First-principles data

Compound, Symmetry, Method, Result
CaZrSb, I4/mmm, r2SCAN+rVV10, "ε″ (interband, 0.5 eV) 26; ε″ (interband, 0.75 eV) 18; ε″ (interband, 1 eV) 12; ε″ (interband, 1.25 eV) 7.6; ε″ (interband, 1.5 eV) 11; ε″ (interband, 2 eV) 7.1"
Y₁₀IrAl₃, P6₃/mmc, r2SCAN, N(EF) 0.90 per eV per atom
Na3As-type sodium phosphide, -, r2SCAN, mean Bader charge on sodium atoms 0.77 e; mean Bader charge on phosphorus atoms -2.32 e
HTeSe₂, C2/m, r2SCAN+rVV10, orbital-resolved DOS at EF for H 1s (eV⁻¹ per H atom) 0.008; orbital-resolved DOS at EF for Te 5s (eV⁻¹ per Te atom) 0.026; orbital-resolved DOS at EF for Te 5p (eV⁻¹ per Te atom) 0.36; orbital-resolved DOS at EF for Se 4p (eV⁻¹ per Se atom) 0.18
Ca₂Ni₃Si₅, Ibam, r2SCAN, orbital-resolved DOS at EF for Ca 3d (eV⁻¹ per Ca atom) 0.26; orbital-resolved DOS at EF for Ni 3d (eV⁻¹ per Ni atom) 0.31; orbital-resolved DOS at EF for Si 3p (eV⁻¹ per Si atom) 0.27
CaZn₄, I4/mmm, r2SCAN, average volume per atom 17.7 Å³ per atom
Mg₄Ru, I4/m, r2SCAN, λ_dip (reflectance) 570 nm; R at the reflectance dip 46 %
SrLaMnTiO6, Pc, r2SCAN+U shifted to the HSE06 gap, calculated E_onset − Eg 0.59 eV; photon energy hν at the 10 per micron onset of direct absorption 2.77 eV; α_dir(589 nm) 0.00 per μm; photovoltaic efficiency limit of a 0.5 μm film from direct optical transitions 6.8 %
BaRhPd₂Ga₄, R3̄m, r2SCAN, shear modulus 35.4 GPa; elastic modulus 92.9 GPa; transverse contraction ratio 0.31; theoretical density 7.86 g cm⁻³; B 80.3 GPa; universal anisotropy index (5G_V/GR + KV/KR − 6) 2.0
CsMnRhCl₆, P312, r2SCAN with spin–orbit coupling, MAE/V 0.012 MJ/m³; E_MCA 0.019 meV per magnetic atom; spin magnetization μ₀M 0.22 T
BaPtO₂, Cmcm, r2SCAN shifted to the HSE06 gap, calculated E_onset − Eg 0.00 eV; photon energy hν at the 10 per micron onset of direct absorption 3.78 eV; photovoltaic efficiency limit of a 0.5 μm film from direct optical transitions 25.0 %
C₃H₅BrN₂O, P2₁/c, HSE06, "calculated smallest direct band-gap energy Eg,dir 5.35 eV; calculated band gap including spin-orbit coupling 5.06 eV"